We ran r2SCAN on V2Mn4GeSi in P4/mmm, #123 and found that its site moments (Mn) is 3.39 μB. We ran r²SCAN+rVV10 shifted to the HSE06 gap on Cs2HgTiS4 in Fddd, #70 and found that its refractive index at long wavelengths is 2.10, its electronic permittivity is 4.43, its refractive index at 589 nm is 2.21, its birefringence at long wavelengths is 0.120, its birefringence at 589 nm is 0.136 and its Abbe number is 14.